Crystal; Symmetry; Case; Functional; Remark; Vertical emission energy for radiative capture of a hole by the defect in charge state -3 [eV]; Vertical photoionisation energy for hole release from charge state -2 [eV]
monoclinic HfO2; P21/c, no. 14; complex formed by the hydrogen interstitial and carbon incorporated on the oxygen sublattice, O site with 4 Hf ligands, mean bond length 2.20 Å, net spin moment 1 μB when the charge is -2 and 0 μB when it is -3; DFT (r2SCAN); "one charge is never the lowest (negative U); the pair isn't bound at some charges; the host also self-traps holes; such energies were too low in their lab check"; 1.55; 3.37